{"formula": "the gas-phase protolysis W((CH3)3CN)2(N(CH3)2)2 + HCOOH → W((CH3)3CN)2(N(CH3)2)(HCOO) + HN(CH3)2", "xc": "ωB97X-D3(BJ)", "Δ‡S at 298 K and 1 bar (singlet PES, referenced to separated reactants) [J/(mol K)]": -199.7, "ΔZPVE from the separated reactants to the singlet TS [kJ/mol]": 2.3}
{"formula": "ligand redistribution AlH2Cl(g) + SiH4(g) → AlH3(g) + SiH3Cl(g)", "xc": "ωB97X-D3(BJ)", "Δ‡S at 298 K and 1 bar (singlet PES, referenced to separated reactants) [J/(mol K)]": -130.2, "ΔZPVE from the separated reactants to the singlet TS [kJ/mol]": 8.1}
{"formula": "the gas-phase abstraction Pt(CH3)2(cod) + Br → Pt(CH2)(CH3)(cod) + HBr", "case": "cod: 1,5-cyclooctadiene", "xc": "ωB97X-D3(BJ)", "activation entropy at 298 K and 1 bar relative to the separated reactants on the doublet surface [J/(mol K)]": -115.1, "ZPE contribution to ΔH‡ relative to the separated reactants on the doublet surface [kJ/mol]": -14.8}
{"formula": "vapor-phase protolysis InCp + CH3CH2OH → In(CH3CH2O) + C5H6", "xc": "ωB97X-D3(BJ)", "Δ‡S at 298 K and 1 bar (singlet PES, referenced to separated reactants) [J/(mol K)]": -147.4, "ΔZPVE from the separated reactants to the singlet TS [kJ/mol]": -10.4}
{"formula": "gas-phase protolysis Sc(Me-amd)Cp2 + N2H4 → Sc(Me-amd)(NH2NH)Cp + CpH", "case": "Me-amd: N,N'-dimethylacetamidinate", "xc": "ωB97X-D3(BJ)", "Δ‡S at 298 K and 1 bar (singlet PES, referenced to separated reactants) [J/(mol K)]": -189.8, "ΔZPVE from the separated reactants to the singlet TS [kJ/mol]": -10.8}
{"formula": "ligand redistribution RhCl3(g) + SiH2I2(g) → RhCl2I(g) + SiH2ClI(g)", "xc": "ωB97X-D3(BJ)", "remark": "a ground state's spin is unsure", "ΔS‡ for the triplet channel referenced to the isolated reactants (T = 298 K, p = 1 bar) [J/(mol K)]": -173.4, "ZPE correction to ΔH‡ (triplet surface, relative to separated reactants) [kJ/mol]": 3.4}
{"formula": "gas-phase addition of GeH4 to OsO4 to form OsO2(GeH3O)(OH)", "xc": "ωB97X-D3(BJ)", "Δ‡S at 298 K and 1 bar (singlet PES, referenced to separated reactants) [J/(mol K)]": -126.0, "ΔZPVE from the separated reactants to the singlet TS [kJ/mol]": -0.2}
{"formula": "the gas-phase ligand exchange GeH4 + Al(C2H5)3 → GeH3CH2CH3 + AlH(C2H5)2", "xc": "ωB97X-D3(BJ)", "Δ‡S at 298 K and 1 bar (singlet PES, referenced to separated reactants) [J/(mol K)]": -172.1, "ΔZPVE from the separated reactants to the singlet TS [kJ/mol]": 12.3}
{"formula": "gas-phase oxidative-addition pathway from NiCl2 + CH4 to NiH(CH3)Cl2", "xc": "ωB97X-D3(BJ)", "ΔS‡ for the triplet channel referenced to the isolated reactants (T = 298 K, p = 1 bar) [J/(mol K)]": -79.5, "ZPE correction to ΔH‡ (triplet surface, relative to separated reactants) [kJ/mol]": -17.0}
{"formula": "the gas-phase ligand exchange GeCl(CH3)3 + Al(CH3)3 → Ge(CH3)4 + Al(CH3)2Cl", "xc": "ωB97X-D3(BJ)", "Δ‡S at 298 K and 1 bar (singlet PES, referenced to separated reactants) [J/(mol K)]": -185.6, "ΔZPVE from the separated reactants to the singlet TS [kJ/mol]": 8.7}
{"formula": "reaction of IrF6 with CH3CH2OH to form Ir(CH3CH2O)F5 and HF in the gas phase", "xc": "ωB97X-D3(BJ)", "entropy of activation at 298 K and 1 bar, quartet pathway, referenced to the separated reactants [J/(mol K)]": -127.0, "ZPE contribution to the activation enthalpy ΔH‡ from separated reactants, quartet path [kJ/mol]": -12.1}
{"formula": "gas-phase oxidative addition CuCp + SiH2Cl2 → Cu(SiH2Cl)CpCl", "xc": "ωB97X-D3(BJ)", "Δ‡S at 298 K and 1 bar (singlet PES, referenced to separated reactants) [J/(mol K)]": -161.2, "ΔZPVE from the separated reactants to the singlet TS [kJ/mol]": 4.2}
{"formula": "gas-phase reaction GaMe2(NiPr2) → GaMe2(NHiPr) + propene", "xc": "PBE0-D3(BJ)", "remark": "not checked against measurements", "one-step activation entropy at 298 K and 1 bar [J/(mol K)]": 7}
{"formula": "gas-phase reaction between Ti(CH3)Cl3 and SiCl2 yielding the insertion product Ti(SiCl2CH3)Cl3", "xc": "ωB97X-D3(BJ)", "Δ‡S at 298 K and 1 bar (singlet PES, referenced to separated reactants) [J/(mol K)]": -150.0, "ΔZPVE from the separated reactants to the singlet TS [kJ/mol]": 1.0}
{"formula": "gas-phase abstraction Nb((CH3)3CN)(N(CH3)2)3 + OH → Nb(CH3C(CH2)(CH3)N)(N(CH3)2)3 + H2O", "xc": "ωB97X-D3(BJ)", "activation entropy at 298 K and 1 bar relative to the separated reactants on the doublet surface [J/(mol K)]": -142.6, "ZPE contribution to ΔH‡ relative to the separated reactants on the doublet surface [kJ/mol]": -4.0}
{"formula": "reaction of Ga(CH3)2Cl with HCl to form Ga(CH3)Cl2 and CH4 in the gas phase", "xc": "ωB97X-D3(BJ)", "Δ‡S at 298 K and 1 bar (singlet PES, referenced to separated reactants) [J/(mol K)]": -139.7, "ΔZPVE from the separated reactants to the singlet TS [kJ/mol]": 0.5}